DFT results

Within r2SCAN, Al4HfC4 [#164] is found to have an enthalpy of formation of -0.4 eV per atom. cadmium fluorosulfate [#147] was studied in r2SCAN+D4, where its elastic shear modulus equals 11 GPa and its modulus of elasticity equals 26 GPa. Ga24Th10Cs5 [#25] was studied in r2SCAN+rVV10 (remark: the magnetic order is undecided), where its maximum atomic magnetic moment μ_max equals 0.06 μB, its μ_0M equals 0.01 T and its magnitude of the spin polarisation P at the Fermi energy equals 14 %. Within RPBE, a Ga3Se4(100) slab [#215] (remark: relaxed again to a volume 11% larger than its try's) is found to have a DFT (RPBE) adsorption energy for H* of 0.70 eV, a ΔE_OH* (RPBE) of 0.47 eV and a difference in adsorption energy (H minus OH) calculated with the RPBE functional of 0.22 eV. Within r2SCAN, a Ta3Zr2MgC6(131) slab [#12] is found to have an E_ads(H) from r2SCAN of -0.53 eV, an E_ads(S) from r2SCAN of -1.42 eV and a r2SCAN-calculated ΔΔE_ads(H − S) of 0.90 eV. Within r2SCAN, SnPtRh2 [#166] is found to have an enthalpy of formation of -0.3 eV per atom. MoLaS3 [#148] was studied in r2SCAN, where its theoretical band gap equals 1.4 eV. CeTh7O16 [Fmmm] was studied in r2SCAN, where its total (electronic + ionic) dielectric constant equals 22. Within r2SCAN, a Sn2CoLa(131) slab [#63] is found to have a vacuum work function of 3.9 eV. NbThC2 [#62] was studied in PBEsol, where its mass density equals 9.89 g/cm^3, its energy above the convex hull of competing phases equals 10 meV per atom and its DOS at the Fermi level equals 0.32 per eV per atom. The (30-31) surface of YAl3Te6 [P-31c] was studied in r2SCAN+rVV10, where its surface energy equals 0.3 J/m^2. A nitrogen dopant on an oxygen site (N_O) in Ag3S2O7 [#2] was studied in r2SCAN, against HSE06's band edges, where its depth of the impurity acceptor level above the top of the valence band equals 1.65 eV and its deepest defect energy level (above the VBM or below the CBM, whichever is closer) equals 1.65 eV. Within r2SCAN, a Co2FeB(110) slab [#62] is found to have a surface energy of 2.5 J/m^2. Within r2SCAN, Au3CuLu3CaSi4 [#194] is found to have a mass density of 9.43 g/cm^3, an energy above the convex hull of competing phases of 25 meV per atom, a crystal binding energy relative to isolated atoms of 4.74 eV per atom and a DOS at the Fermi level of 0.21 per eV per atom. an AlSiO3(10-10) slab [#162] was studied in r2SCAN, where its ionization potential (IP) equals 6.1 eV. Within HSE06, Be2SeS [Pmc21] is found to have a theoretical band gap of 3.9 eV.